DFT results

Task: estimate the DFT-HSE06 result for orthorhombic Cs$_{2}$KMoBr$_{3}$Cl$_{3}$ (No. 42).
Answer: volume 35 Å³ per atom